At the r2SCAN ΔSCF level, a Zn atom (neighbours O at 1.98, 1.98, 2.00 and 2.04 Å; nearest metal In at 3.10 Å; 2.34 Å from the defect) at interstitial H (charge +1; as a hydroxyl; nearest metals Zn at 2.3 Å, Zn at 2.3 Å, In at 2.5 Å, In at 2.6 Å and In at 2.7 Å) in indium zinc oxide (amorphous, 5 In per 1 Zn) (remark: not checked against measurements; a learned potential made the glass; without the cell's charged background, about 0.2 eV higher per unit of positive charge) shows a ΔBE(Zn 2p) relative to the Zn mean in the defect-free film of 0.45 eV.
At the RPBE//r2SCAN+rVV10 level, the reaction OH* + N2H4 → NHNH2* + H2O (surface group's replacement) on hydroxylated rutile SnO₂(110) with 4.7 terminal OH and 4.7 μ-OH per nm² (lateral cell area of 1.29 nm²) (remark: not checked against measurements; other bonds change too; sensitive to the slab's thickness) shows an E(separated products) − E(separated reactants) of -0.10 eV and an E_des (product) of -0.44 eV.
According to ωB97M-V//ωB97X-D3(BJ), the gas-phase protolysis Zr(CH3O)2Cl2 + CH3OH → Zr(CH3O)3Cl + HCl (remark: this method missed its lab check on activation energies; the saddle lies below the separated products) has a singlet TS enthalpy relative to isolated reactants (T = 298 K) of 8.3 kJ/mol.
At the LAK on r2SCAN geometries level, an O atom (bonded to 2 In and 1 Ga; 2.18 Å from the defect) at interstitial H (charge -1; as a hydroxyl; nearest metals Ga at 2.5 Å, In at 2.6 Å, Zn at 2.6 Å, Zn at 3.0 Å and In at 3.1 Å) in amorphous In-Ga-Zn oxide (In:Ga:Zn = 3:2:1) (remark: such values missed their lab check; a learned potential made the glass; it may ionize in a larger cell; metals trap two of the electrons, and in HSE06 such forms are almost never as stable as charge +1; includes a lasting rearrangement of the glass) shows a nuclear quadrupole coupling constant C_Q of ¹⁷O of 4.46 MHz.
According to r2SCAN+rVV10, the band of the rock of CH3 bonded to N (the lower in wavenumber of 2 such; one mode per cell) at the reacting site after the step NMe2* → MeN=CH2* + H* (earlier: NMe2 is adsorbed alone) on clean Ru(0001) (A_cell = 1.0 nm²) (remark: such values missed their lab check in r2SCAN+rVV10; the product may have lower forms) has a harmonic frequency ω of 1085 cm⁻¹ and a harmonic frequency ω of the deuterated analog (D for H) of 824 cm⁻¹.
At the r2SCAN+rVV10 level, a substrate-free HfO₂ film 6 cation layers thick, cut parallel to the (001) plane of the antipolar Pbca crystal (orientation indexed to a 10.0 × 5.2 × 5.0 Å cell, clean slab, 1 substitutional Si at Hf sites in each 52 Å² lateral cell, dopants in the middle of the slab) (remark: not checked against measurements) shows a Si solution energy E_sol (α-cristobalite as source, monoclinic HfO₂ as by-product) of 2.181 eV per Si and an abs. change in face-to-face E_vac offset (doped vs. undoped) of 0.08 eV.
At the HSE06 on r2SCAN geometries level, an In atom (bonded to 6 O at 2.01 to 2.37 Å) in indium gallium oxide (amorphous, 3 In per 1 Ga) (undefected host, quenched structure no. 6) (remark: such values missed their lab check, which had only other elements; a learned potential made the glass) shows a ¹¹⁵In nuclear quadrupole coupling constant (C_Q) of -259 MHz.
According to HISS, an As dangling bond backed by one each of As, Ga and In, with a SH group added, near the interface of Al₂O₃ on As-terminated In₀.₅Ga₀.₅As(001) (1.3 Å into In₀.₅Ga₀.₅As from its As-terminated (001) underside, which forms interface 2 with Al₂O₃) (remark: one site in one model; the site was built around H, so may be tight; a lower structure may be missing; the passivant also bonds to other atoms; a nearby site is lower; a lower state of another sort isn't counted; not checked against measurements) has a binding energy (positive if bound) relative to a free SH radical, charge 0 before and after of 2.08 eV and a passivation energy relative to a free SH radical (positive for binding), mid-gap Fermi level in In₀.₅Ga₀.₅As of 1.61 eV.
At the r2SCAN level, an In atom (bonded to 6 O at 2.09 to 2.40 Å) in amorphous phase of In-Ga-Zn-O with 4:1:1 cation stoichiometry (undefected host, quenched structure no. 6) (remark: such values missed their lab check, which had only other elements; a learned potential made the glass) shows a ¹¹⁵In nuclear quadrupole coupling constant (C_Q) of 190 MHz and an asymmetry parameter η of the electric field gradient tensor of 0.38.
According to LDA on PBEsol geometries, amorphous Sc2Al (melt-quenched) (remark: a learned potential made the glass) has a D(E_F) of 1.2 states/(eV atom) and an energy above the P63/mmc crystal of 0.164 eV/atom.
At the ωB97M-V/C-PCM//B3LYP-D4 level, cleavage of the Si–C bond in Si(OH)₃-CH₃, a molecular model of low-k organosilicate glass, by aqueous HF (1 extra explicit H2O, 1 M etchant, associative mechanism) (remark: this method missed its lab check) shows a largest free energy barrier at 25 °C measured from the reactants or any preceding minimum of 198.8 kJ/mol and a base-10 logarithm of the per-bond Eyring rate in s⁻¹ at 25 °C and an etchant concentration of 1 mol L⁻¹ of -22.0.
According to DD-PBE0 on HSE06 geometries, Au_Al in aluminum nitride (charge +1, spin 3/2, about C3v symmetry, nucleus: Al with 4 N at 1.87 to 1.89 Å, 3.17 Å from the atom with the most spin, mean of 6 alike) (remark: the isotropic part lacks core polarization) has a ²⁷Al isotropic hyperfine coupling constant of -3.60 MHz and a ²⁷Al anisotropic hyperfine constant b (A∥ = a + 2b) of 0.45 MHz.
At the harmonic transition-state theory on RPBE//rev-vdW-DF2 level, the reaction Cu(iPr-amd)* → Cu* + iPr-amd* on Al/Cu-terminated η2-CuAl(001) (axes b < c < a) (iPr-amd: N,N'-diisopropylacetamidinate) shows a log₁₀ of the forward rate constant k_f (s⁻¹) at 200 °C of 2.2, a log₁₀ of the forward rate constant k_f (s⁻¹) at 300 °C of 4.0, a log₁₀ of the forward rate constant k_f (s⁻¹) at 400 °C of 5.3, a log10 of the reverse reaction rate per site in s⁻¹ at unit coverages and 300 °C of 2.3 and a log10 γ at 300 °C, γ = reaction probability per gas-surface collision of 0.0.
At the rev-vdW-DF2//r2SCAN+rVV10 level, ZrCp(NMe2)3 adsorbed on hydroxylated monoclinic HfO2(001), with 7.6 bridging OH per nm² (coverage 0.95 × 10¹⁴ cm⁻², molecular state) (remark: not checked against measurements; at best metastable, as a reacted form is lower in r2SCAN+rVV10) shows an energy of adsorption, negative when adsorption is favorable of -0.98 eV.
At the r2SCAN molecular dynamics level, the recoil ejection of N from the surface of free monolayer of h-BN (kick along the outward normal to the N atom, which has 3 N-B bonds to the surface and is outermost, 4.06 nm² cell at 0 K) (remark: from the kinematics of one elastic head-on hit from behind, so not a sputtering threshold) shows a minimum incident He ion energy to reach the recoil threshold of 29.3 eV, a minimum incident Ne ion energy to reach the recoil threshold of 20.9 eV, a minimum incident Ar ion energy to reach the recoil threshold of 26.3 eV, a minimum incident Kr ion energy to reach the recoil threshold of 41.2 eV, a minimum incident Xe ion energy to reach the recoil threshold of 58.1 eV and a min. e-beam energy for threshold recoil of 116 keV.
At the HSE06 ΔSCF on r2SCAN+rVV10 geometries level, a C atom (in a molecule with no bond to the surface; bonded to 3 H and Si; one of 3 alike) of intact adsorbed SiMe3(NMe2) on hydroxylated α-Al2O3(0001), with 15.3 bridging OH per nm² (coverage 0.73 per nm²) (remark: not checked against measurements) shows a binding-energy offset of the C 1s XPS peak from that of C bonded to 3 H and one Si in gas-phase N-(trimethylsilyl)dimethylamine of -0.80 eV.
At the r2SCAN+rVV10 on rescaled r2SCAN geometries level, F trapped at a vacancy of C in W2C [P-31m] (the lowest of the inequivalent C sites) (remark: not checked against measurements; includes the vacancy's move to another kind of site) shows a common logarithm of the vacancy content per matrix atom that puts half of the F in F–vacancy complexes at 100 °C of -1.1, a common logarithm of the vacancy content per matrix atom that puts half of the F in F–vacancy complexes at 400 °C of -0.7 and a common logarithm of the vacancy content per matrix atom that puts half of the F in F–vacancy complexes at 800 °C of -0.5.
According to DD-PBE0 on HSE06 geometries, Mn_Si in sinoite (disilicon dinitride oxide) (charge +1, spin 1, about C1 symmetry, nucleus: Si with 1 O at 1.61 Å and 3 N at 1.71 to 1.76 Å, 3.12 Å from the atom with the most spin) (remark: the isotropic part lacks core polarization) has a Si-29 contact hyperfine constant of -6.64 MHz and a silicon-29 dipolar hyperfine coupling constant (A∥ − A_iso)/2 of -0.91 MHz.
At the r2SCAN with HSE06 band edges level, Pd_Sc in C-type scandia (Wyckoff 8a site, 6-fold coordinated by O, mean neighbour distance 2.12 Å) (remark: such peaks were too low in GaN) shows a PL peak position for radiative electron capture by the 0 charge state of 1.62 eV.
According to binary-encounter-Bethe (BEB) theory on G0W0 levels//ωB97X-D3(BJ), gaseous YO(OH) (name: hydroxooxoyttrium) (remark: not checked against measurements) has a Maxwellian electron-impact ionization rate coefficient at T_e = 2 eV of 6.1e-16 m³/s, a Maxwellian electron-impact ionization rate coefficient at T_e = 3 eV of 3.8e-15 m³/s, a Maxwellian electron-impact ionization rate coefficient at T_e = 5 eV of 1.9e-14 m³/s and a Maxwellian electron-impact ionization rate coefficient at T_e = 10 eV of 8e-14 m³/s.
At the rev-vdW-DF2//r2SCAN+rVV10 level, the reaction Si(dmae)* + Hdmae(g) → Si(dmae)2* + H* (on O) (dmae = 2-dimethylaminoethoxide) at a top Si atom (originally bonded to 4 O) on amorphous SiO2 with 1.4 free OH per nm² (1.45 nm² cell) (remark: not checked against measurements; a state may be metastable; another Si also takes a fifth neighbour, which the equation doesn't show; one patch of a glass that a learned potential made; the site is in a strained three-membered ring; the surface is metastable, as it has a lower form) shows a reaction energy ΔE for taking up the ligand of -0.92 eV.
At the r2SCAN+rVV10 level, one H2 molecule in Hf₂Si₂O₅N₂ in non-crystalline form (site of lowest insertion energy in one supercell, nearest atom of the unperturbed glass 2.58 Å from its center, tightest contact H–O 2.39 Å) (remark: not checked against measurements; a learned potential made the glass) shows a gas insertion energy E_ins (w.r.t. the free gas, negative for binding) of -0.01 eV and a ΔZPE of dissolution of 0.09 eV.
At the r2SCAN level, an O atom (bonded to 2 In and 2 Zn; 3.09 Å from the defect) at an O vacancy with one H 4.1 Å away (charge -1; as H on metal; the missing O was bonded to 1 In and 3 Zn; the metals nearest to the vacant site are In at 1.4 Å, Zn at 1.8 Å, Zn at 2.1 Å, Zn at 2.7 Å and Zn at 3.3 Å) in indium zinc oxide (amorphous, 1 In per 3 Zn) (remark: such values missed their lab check; a learned potential made the glass; it may ionize in a larger cell; metals trap two of the electrons, and in HSE06 such forms are almost never as stable as charge +1; the sign means little, as η is near 1) shows a nuclear quadrupole coupling constant C_Q of ¹⁷O of -1.52 MHz and an asymmetry parameter η of the electric field gradient tensor of 0.91.
At the HSE06 ΔSCF on r2SCAN+rVV10 geometries level, a Si atom (in Cl5Si2; bonded to 2 Cl and Si, and to O of the surface) of the adsorbed product of the step O-H* + Si2Cl6 → O-Si(SiCl3)Cl2* + HCl (SiCl3 = trichlorosilyl) on hydroxyl-covered hexagonal La₂O₃(0001) bearing 10.0 OH groups per square nanometer (adsorbate coverage of 0.83 per nm²) (remark: its lab check passed, but had no case like this; one of several forms of this termination; the surface is metastable, as it has a lower form; the product may have lower forms; a little less sure, as it converged slowly) shows a binding energy E_b of the silicon 2p3/2 level with respect to the vacuum level of the surface without adsorbates (calibrated to one measured line) of 105.56 eV.